DFT results

A surface Ru atom (bonded to 9 Ru, and to N of the adsorbate; 1.1 Å below the adsorbate-free surface's top heavy atom) beside intact adsorbed HNEt2 on (2×2)-O/Ru(0001) (0.25 ML, hcp hollow) (adsorption density 0.99 nm⁻²) was studied in r2SCAN+rVV10, where its minimum bond distance r_min(Ru–Ru) equals 2.62 Å, its maximum bond distance r_max(Ru–Ru) equals 2.73 Å and its substrate–adsorbate bond distance d(Ru–N) equals 2.31 Å.